DFT results

We ran PBEsol+DMFT on Mn3Co3Pt2Ni2 (P4mm) and found that its theoretical E_gap is 0.0 eV.
When Zn2EuSb2 (P-3m1) is calculated with HSE06 (remark: doubtful: it includes the strain energy of another functional's geometry), the formation enthalpy is -0.6 eV per atom.
When Ag2CoSnS4 (I-4) ((001)-plane biaxial strain: -1%) is calculated with HSE06, the volume is 23 Å^3/atom.
When Cr5Re2 (I4/mmm) is calculated with PBEsol, the DOS within ~0.2 eV of E_F is 0.927 states/eV per atom.